Crystal  System  Functional  Remark  Adsorbate binding energy E<sub>b</sub> (more negative = stronger binding) [eV]  Adsorption energy referenced to half a gas-phase O<sub>2</sub> molecule [eV]
atomic O adsorbed on fluorinated rutile GeO2(110), with 5.6 terminal F and 5.6 bridging F per nm²  adsorbate loading of 0.93 per nm²  rev-vdW-DF2//r²SCAN+rVV10  not checked against measurements; depends on the slab's thickness  -0.63  2.45